DFT results

With r2SCAN, we obtain for rhombohedral Li₃BO (R3̄m) a formation enthalpy of -1.2 eV/atom.

With r2SCAN, we obtain for tetragonal ScTi₄C₄O (I4/m) a bulk modulus B of 237 GPa.

Calculations on monoclinic As₂TeS₂ (C2) with r²SCAN+rVV10 yield a cell volume per atom of 29 Å³ per atom.

Calculations on triclinic CuWO4 (P-1) with r²SCAN+U yield a G of 58 GPa and a Young's modulus E of 151 GPa.

Calculations on tetragonal SrPtH₄ (strontium platinum hydride) (I4/mcm) with r²SCAN+rVV10 yield a calculated band gap of 2.5 eV.

With r2SCAN, we obtain for hexagonal MgCu₂Ge (magnesium copper germanide) (P6₃/mmc) a formation enthalpy of -0.1 eV/atom.

Calculations on rhombohedral CoScO₃ (cobalt scandium oxide) (R3c) with HSE06 yield a calculated minimum direct band gap of 3.50 eV.

With Meep, on r²SCAN with the gap of HSE06, we obtain for orthorhombic Li₂In₃Si₂Sb (Imm2) a wire grid polariser extinction ratio (ER) at 365 nm of 52.3 dB and an optical transmittance of the wire grid at a wavelength of 365 nm of 57 %.

With r2SCAN, we obtain for triclinic K₄MgP₁₄ (potassium magnesium phosphide) (P1̄) a formation enthalpy of -0.4 eV/atom.

Calculations on Ruddlesden-Popper Ba₂RuO₄ with r2SCAN yield a cell volume per atom of 15 Å³ per atom.

With r2SCAN, we obtain for the (101̄0) surface plane of hexagonal TiTaN₂ (titanium tantalum nitride) (P6₃/mmc) a γ_surf of 2.1 J/m^2.

With r2SCAN, we obtain for the (113) surface of Zr6ON2 (Pnnm) a γ_surf of 1.8 J/m^2.

With r²SCAN+U, we obtain for monoclinic Zn₂FeF₆ (zinc iron fluoride) (C2/m) a maximum local magnetic moment of 3.46 μB, a spontaneous magnetization of 0.00 T and an energy change from FM to the most stable non-FM ordering of -1 meV per magnetic atom.

With HSE06, we obtain for rhombohedral Lu₂IBr₅ (R3m) a calculated minimum direct band gap of 4.85 eV.

With r²SCAN+rVV10, we obtain for Sn4Si2TeSe2S5 (P1) a G of 12 GPa and a Young's modulus E of 30 GPa.

Calculations on triclinic LaBiTc₂O₁₀ (lanthanum bismuth technetium oxide) (P1) with HSE06 yield a calculated band gap of 3.2 eV.